Simulation summary

gallium nitride (GaN), P substituting for N (P_N), charge +1, spin 1/2, about C1 symmetry, nucleus: Ga with 3 N at 1.91 to 1.93 Å and 1 P at 2.25 Å, 2.25 Å from the atom with the most spin by r2SCAN on HSE06 geometries → nuclear quadrupole coupling constant (NQCC) of gallium-69 16.9 MHz, site spin magnetisation (Voronoi-cell integration) 0.013 electrons
beta-Ga2O3, complex formed by Mg substituting for Ga and a missing O atom (Mg_Ga–v_O), charge 0, spin 1/2, on the O site with 3 Ga at a mean 1.91 Å and the Ga site with 6 O at a mean 2.00 Å, about C1 symmetry, nucleus: Ga with 5 O at 1.91 to 1.98 Å, 3.52 Å from the atom with the most spin by PBEsol on HSE06 geometries (remark: this charge is never the stable one) → nuclear quadrupole coupling constant (NQCC) of gallium-69 29.3 MHz, site spin magnetisation (Voronoi-cell integration) 0.062 electrons
indium gallium zinc oxide (InGaZnO4) (P2/m), complex formed by Al substituting for Ga and interstitial F (Al_Ga–F_i), Ga and Zn ordered in rows, charge 0, spin 1/2, about C1 symmetry, nucleus: Ga with 4 O at 1.83 to 1.87 Å, 1.83 Å from the atom with the most spin by DD-PBE0 on HSE06 geometries → nuclear quadrupole coupling constant (NQCC) of gallium-69 -16.3 MHz, site spin magnetisation (Voronoi-cell integration) -0.009 electrons